With PBE, we obtain for the (010) surface plane of TiNbGe4 [Amm2, no. 38] (3.7 Å thick layer) a density of states within about 0.2 eV of the Fermi energy of 0.735 states/eV per atom.